DFT results

bare Ru(0001), reaction Ti(NMe2)4 → Ti(NMe2)3* + NMe2* (Ti(NMe2)4 = tetrakis(dimethylamido)titanium), 1.01 nm² cell, gas at 10 Pa
functional: transition-state theory on optB88-vdW//r²SCAN+rVV10
remark: r2SCAN+rVV10 missed its lab check on sticking probabilities; crowded by its periodic images; with estimated vibrations
common logarithm of the forward reaction rate coefficient (per second, from the adsorbed state) at 250 °C: 6.8

Si–Ge bond cleavage in Si(OH)$_3$-GeH$_3$ (a cluster model of SiGe) by F⁻ in aqueous solution, 3 additional explicit water molecules, 1 M etchant, associative mechanism
functional: LC-ωPBE-D3(BJ)/SMD//B3LYP-D4
remark: this method missed its lab check
ΔG$_{RC}$ relative to isolated reactants (T = 25 °C): 17.9 kJ/mol
ΔG‡(TS1) vs. separated reactants (Si–F formation, 25 °C): 44.7 kJ/mol
ΔG for forming the first intermediate, an adduct, from the separate reactants at 25 °C: 34.5 kJ/mol
free energy of the second transition state (Si–Ge bond breaking) relative to the isolated reactants at 25 °C: 54.4 kJ/mol
Gibbs free energy change at 25 °C from the separated reactants to the second intermediate, with the bond broken and a new group bonded to the central atom: 27.3 kJ/mol
ΔG(separated reactants → H-transfer TS3) at 25 °C: 35.7 kJ/mol

lone rhodium adatom on suspended monolayer 1H-MoTe$_2$ with a molybdenum monovacancy, adsorbed state, relaxed
functional: r²SCAN+rVV10
remark: this method missed its lab check
atom–sheet distance, measured from the sheet's mid-plane: 2.60 angstrom

α′-Ag3In (Pm-3m)
functional: r²SCAN + spin-orbit coupling + Boltzmann transport
remark: the same calculation in r2SCAN missed its lab check
resistivity due to electron-phonon scattering at 295 K: 5.79 μΩ-cm
resistivity due to electron-phonon scattering at 373 K: 7.36 μΩ-cm
resistivity due to electron-phonon scattering at 673 K: 13.3 μΩ-cm